DFT results

pristine (10-10)-oriented slab of wurtzite-phase ZnO, surface O atom (bonded to 2 Zn, and to Cl of the adsorbate; level with the adsorbate-free surface's top heavy atom) beside reacted ClF3 (split into ClF2 (on O and Zn) and F (on Zn)), coverage 0.75 per nm² | r2SCAN on r2SCAN+rVV10 geometries (remark: other products may be lower; less sure, as electrons probably drifted into a level that the hole pulls down) | Bader charge on O in the core-hole state, including the charge of the hole -0.57 e
hydroxylated hexagonal La2O3(0001) (10.0 OH/nm²), O atom (in HO2; bonded to O, and to 3 La of the surface) of the adsorbed product of the step OH* + H2O2 → OOH* + H2O, coverage 0.83 per nm² | r2SCAN on r2SCAN+rVV10 geometries (remark: one of several forms of this termination; the surface is metastable, as it has a lower form; the product may have lower forms) | O Bader charge (ground state) -0.72 e